Computed values

crystal; space group; case; functional; remark; result; experiment
Ga1 Sb1; -; neutral Ga self-interstitial (Ga_i), 32-atom cell, Sb-rich; r2SCAN meta-GGA; doubtful; formation energy 2.36 eV; -
Ge1 Si1 W1; I4mm; Al substitutional on Si (Al_Si), 1 in 9; DFT (PBE); -; "lattice constant a 3.290 Å; lattice constant c 8.110 Å; mean distance from the doped site to its 10 nearest neighbours 2.707 Å; change in volume per atom 0.462 %"; -
Ba4FeNiO8; Pc; neutral O vacancy (site 8 of 8), 28-atom cell; r²SCAN+rVV10; -; "density of states within about 0.4 eV of the Fermi level 0.185 states/eV per atom; spin polarisation near the Fermi level -17.97 %; net spin moment of the cell 13.85 μB; largest spin moment on one atom 2.833 μB"; -
Nb1 P1; P-6m2; -; DFT-LDA; doubtful; density of states within about 0.2 eV of the Fermi level 0.274 states/eV per atom; -
BN; Fmm2; C substituting for N, under +0.75% of biaxial strain in the (010) plane, 1 in 12; DFT-LDA; doubtful: it includes the strain energy of another functional's geometry; substitution energy 4.77 eV; -
Ca3 Nb1 O4; Pm-3m; Mg substitutional on Ca (Mg_Ca), 1 in 12; PET-OMat-S (machine-learned potential); -; substitution energy 0.94 eV; -
YAlO3; R32; N substituting for O (next to 2 Al and 2 Y), 4.17% N; r2SCAN meta-GGA; -; "net spin moment of the cell 1 μB; largest spin moment on one atom 0.591 μB"; -
Hf1 O4 V1; P21/c; (001) face, 15.3 Å film; DFT (PBEsol); -; "density of states within about 0.2 eV of the Fermi level 0.401 states/eV per atom; spin polarisation near the Fermi level 99.76 %; largest spin moment on one atom 1.036 μB"; -
pyrite-type PtSb2; -; Ga substitutional on Sb (Ga_Sb), 1 in 32; r2SCAN meta-GGA; -; density of states within about 0.4 eV of the Fermi level 0.198 states/eV per atom; -
Mo3 S8 Sn1; P-6m2; neutral missing Mo atom (v_Mo) (site 1 of 2), 36-atom cell; rev-vdW-DF2; -; density of states within about 0.4 eV of the Fermi level 0.166 states/eV per atom; -
Ca1 H2 O2; -; F substitutional on O (F_O) in a sheet, 12.5% F; DFT (PBE); -; "height between the outermost atoms 6.017 Å; mean distance from the doped site to its nearest neighbour 2.324 Å; change in area per atom -0.434 %"; -
La1 O3 Sc1; P63/mmc; (10-10) face, 6.5 Å film; DFT (PBEsol); -; electron affinity 2.06 eV; -
Ga3 S2 Se1; C2/m; atomically thin sheet, 1 layer; vdW-DF-cx; doubtful: it includes the strain energy of another functional's geometry; formation energy -0.65 eV/atom; -
SiGeO4; I41md; (110) surface, 8.6 Å film; DFT (PBE); doubtful: it includes the strain energy of another functional's geometry; surface energy 0.81 J/m2; -
Mg1 S1 Se1 Zn1; R3m; (11-20) face, 4.0 Å film; DFT (PBEsol); -; electron affinity 3.37 eV; -
S2 Te2 W1 Zr1; P-6m2; Se substitutional on Te (Se_Te), 1 in 8; rev-vdW-DF2; -; density of states within about 0.4 eV of the Fermi level 0.481 states/eV per atom; -
L10 PdPt; P4/mmm; -; MACE-MPA-0 (machine-learned potential); -; bulk modulus 204 GPa; -
Ge1 Si1; P3m1; P substitutional on Si (P_Si) (site 4 of 6), 1 in 18; HSE06 hybrid DFT; -; "calculated widest gap near the Fermi level 0.523 eV; net spin moment of the cell 1 μB; largest spin moment on one atom 0.044 μB"; Si0.5Ge0.5 (alloy, amorphous): optical gap = 1.43 eV (film, hydrogenated a-Si,Ge:H, about 50 at.% Ge, magnetron sputtered, Tauc plot)
Ge2 Li1 N3; Cmc21; -; PET-MAD-S 1.6 (machine-learned potential); -; formation energy -0.48 eV/atom; -
8H-ZnS; P63mc; Se substitutional on S (Se_S) (site 2 of 4), 1 in 24; DFT (PBEsol); -; "calculated widest gap near the Fermi level 2.031 eV; calculated gap between filled and empty levels 2.031 eV"; undoped ZnS (8H, P63mc): band gap = 3.83 eV
SnSiO4; Cmmm; N substituting for O (4-fold site), 12.5% N; r2SCAN meta-GGA; doubtful; largest spin moment on one atom 0.637 μB; -
Cs1 Rb1; Pm-3m; (110) face, 20.3 Å film; MS2; doubtful: it includes the strain energy of another functional's geometry; surface energy 0.08 J/m2; -
NiPt; P-6m2; (11-20) surface, 5.4 Å film; DFT (PBEsol); -; net magnetic moment 0.55 μB/atom; -
CoPt2NiSi4; Pm; Pd substituting for Ni, 1 in 4; r2SCAN meta-GGA; -; density of states within about 0.4 eV of the Fermi level 0.275 states/eV per atom; -
Na1 S2; I-42d; P substitutional on S (P_S) (4-fold site), 1 in 16; DFT (PBE); -; "net spin moment of the cell 1 μB; largest spin moment on one atom 0.215 μB"; -
Ga1 In1 N2; R3m; neutral missing Ga atom (v_Ga), 28-atom cell, from the pure elements; PET-OMat-S (machine-learned potential); -; formation energy 6.59 eV; -
Hf1 N2 Ti1; P4/mmm; (110) face, 4.4 Å film; DFT (PBEsol); -; work function 2.69 eV; -
Pb2BiSbS6; C2/m; -; DFT (PBE); -; mean distance from Pb to its 5 nearest neighbours 2.972 Å; -
Al1 K1 Mo2 O8; P-3m1; (10-10) face, 4.9 Å film; HSE06@PBE; -; electron affinity 5.50 eV; -
WMo2; C2/m; Nb substituting for Mo (next to 4 Mo and 4 W), 1 in 24; r2SCAN meta-GGA; doubtful: it includes the strain energy of another functional's geometry; substitution energy -0.35 eV; -
rocksalt ScN; Fm-3m; (110) face, 9.6 Å film; r2SCAN meta-GGA; -; calculated band gap 0.83 eV; bulk ScN (Fm-3m): band gap = 0.9 eV
Al2 As1 P1; R3m; (11-20) face, 3.9 Å film; DFT (PBE); doubtful: it includes the strain energy of another functional's geometry; surface energy 0.65 J/m2; -